{"compound": "HfNiO₃", "space_group": "R3̄, rhombohedral", "method": "r2SCAN+U", "ρ_calc [g/cm³]": 8.37, "formation energy ΔE_cp relative to the most competing phases [meV atom⁻¹]": 112}
{"compound": "Ti₃Cu₃S₈", "space_group": "R3̄m, rhombohedral", "method": "PBEsol", "ρ_calc [g/cm³]": 4.11, "DOS(E_F) [per eV per atom]": 0.43}
{"compound": "MoAl₃O₆", "space_group": "Pna2₁, orthorhombic", "method": "r2SCAN+U", "ρ_calc [g/cm³]": 4.60, "formation energy ΔE_cp relative to the most competing phases [meV atom⁻¹]": 59}
{"compound": "Cs₃SbS₄", "space_group": "Pnma, orthorhombic", "method": "r2SCAN+rVV10", "ρ_calc [g/cm³]": 3.77, "formation energy ΔE_cp relative to the most competing phases [meV atom⁻¹]": -70, "atomisation energy per atom [eV per atom]": 3.31}
{"compound": "ordered PdIn₀.₅Ga₀.₅", "space_group": "P4/mmm, tetragonal", "method": "r²SCAN", "ρ_calc [g/cm³]": 10.31, "formation energy ΔE_cp relative to the most competing phases [meV atom⁻¹]": 49, "atomisation energy per atom [eV per atom]": 3.93, "DOS(E_F) [per eV per atom]": 0.36}
{"compound": "ZnNa₆Se₄", "space_group": "P6₃mc, hexagonal", "method": "r2SCAN+rVV10", "ρ_calc [g/cm³]": 3.29, "atomisation energy per atom [eV per atom]": 2.95}
{"compound": "RhBiTe", "space_group": "P2₁3, cubic", "method": "r2SCAN+D4", "ρ_calc [g/cm³]": 10.43, "formation energy ΔE_cp relative to the most competing phases [meV atom⁻¹]": -81, "lab value": "RhBiTe (pyrite type): density 10.61 g/cm³ (298 K, X-ray density)"}
{"compound": "TaN", "space_group": "I4/mcm", "method": "r²SCAN", "ρ_calc [g/cm³]": 11.68, "atomisation energy per atom [eV per atom]": 7.23, "DOS(E_F) [per eV per atom]": 0.352, "lab value": "TaN (hexagonal, P-62m): density 14.1 g/cm³ (directly measured, not X-ray density), cohesive energy 7.8 eV per atom (atomization enthalpy at 298 K, thermochemical cycle)"}
{"compound": "CoAgF₃", "space_group": "P2₁/m, monoclinic", "method": "r2SCAN+U", "ρ_calc [g/cm³]": 5.99, "formation energy ΔE_cp relative to the most competing phases [meV atom⁻¹]": 12}
{"compound": "FeAlO3(OH)", "space_group": "C2/m", "method": "r2SCAN+rVV10", "ρ_calc [g/cm³]": 4.32, "atomisation energy per atom [eV per atom]": 5.22}
{"compound": "CrTiO₄H", "space_group": "Pmc2₁, orthorhombic", "method": "r2SCAN+U", "ρ_calc [g/cm³]": 4.04, "formation energy ΔE_cp relative to the most competing phases [meV atom⁻¹]": 15}
{"compound": "Mn₃O₁₀S₂", "space_group": "P1̄, triclinic", "method": "r²SCAN", "ρ_calc [g/cm³]": 3.62, "atomisation energy per atom [eV per atom]": 4.65}
{"compound": "W₃AsTe₅", "space_group": "C2/m, monoclinic", "method": "r2SCAN+rVV10", "ρ_calc [g/cm³]": 9.31, "formation energy ΔE_cp relative to the most competing phases [meV atom⁻¹]": 60, "atomisation energy per atom [eV per atom]": 4.58, "DOS(E_F) [per eV per atom]": 0.40}
{"compound": "YNiAl2Si", "space_group": "Cmmm", "method": "r²SCAN", "ρ_calc [g/cm³]": 4.29, "formation energy ΔE_cp relative to the most competing phases [meV atom⁻¹]": 140, "atomisation energy per atom [eV per atom]": 4.69, "DOS(E_F) [per eV per atom]": 0.58}
{"compound": "Rh₂SmSi₂", "space_group": "I4/mmm, tetragonal", "method": "PBE", "ρ_calc [g/cm³]": 8.12, "formation energy ΔE_cp relative to the most competing phases [meV atom⁻¹]": -85, "DOS(E_F) [per eV per atom]": 0.49}
{"compound": "Pa₂AsSe", "space_group": "R3̄m, rhombohedral", "method": "r²SCAN", "ρ_calc [g/cm³]": 10.71, "formation energy ΔE_cp relative to the most competing phases [meV atom⁻¹]": 13, "atomisation energy per atom [eV per atom]": 5.81, "DOS(E_F) [per eV per atom]": 1.52}